Within MACE-MPA-0+D3(BJ) (machine-learned potential), Zn2Hf2GeO8 (C2/m) is found to have a bulk modulus B0 of 72 GPa.
Within PET-MAD-S 1.6 (machine-learned potential), Ga5AlN2Sb4 (C2) is found to have a bulk modulus B0 of 71 GPa.
hexagonal TiNb2AlC2 (P63/mmc) (lattice fixed to that of TiMo2AlC2) was studied in MACE-MPA-0 (machine-learned potential), where its bulk modulus B0 equals 317 GPa.
tetragonal SnNi3 (I4/mmm) was studied in PET-OMat-S (machine-learned potential), where its bulk modulus B0 equals 160 GPa.
rhombohedral Li2Cd2PSb (R3m) was studied in PET-OMat-S (machine-learned potential), where its bulk modulus B0 equals 41 GPa.
Within PET-MAD-S 1.6+D3(BJ) (machine-learned potential), orthorhombic AtIBr2 (Cmc21) (remark: doubtful: it relaxed to a cell whose proportions differ from the given one's by over 8%) is found to have a bulk modulus B0 of 7 GPa.
Within PBEsol, tetragonal Pt2NiGa (P4/mmm) is found to have a bulk modulus B0 of 232 GPa.
Within PBEsol, monoclinic Al5GaNP3As2 (Pm) is found to have a bulk modulus B0 of 87 GPa.
Within PET-MAD-S 1.6 (machine-learned potential), tetragonal MgGeS2 (P4/mmm) is found to have a bulk modulus B0 of 70 GPa.
Within PET-MAD-S 1.6 (machine-learned potential), monoclinic Na8Ba2Bi3Sb (Pm) is found to have a bulk modulus B0 of 20 GPa.
orthorhombic Ag2SiSe3 (Cmc21) was studied in SevenNet-0 (machine-learned potential), where its bulk modulus B0 equals 36 GPa.
rhombohedral Ru3Cu2 (R-3m) was studied in PBEsol, where its bulk modulus B0 equals 250 GPa.
Within r2SCAN, cubic TiCo5 (F-43m) (lattice fixed to that of HfCo5) (remark: doubtful) is found to have a bulk modulus B0 of 138 GPa.
trigonal MgZn3SeTe3 (P3m1) was studied in PET-MAD-S 1.6 (machine-learned potential), where its bulk modulus B0 equals 45 GPa.
Within PBEsol, IrCo5Al6 (Cmmm) is found to have a bulk modulus B0 of 202 GPa.
orthorhombic SrNiAl2 (Cmcm) was studied in PBEsol, where its bulk modulus B0 equals 59 GPa.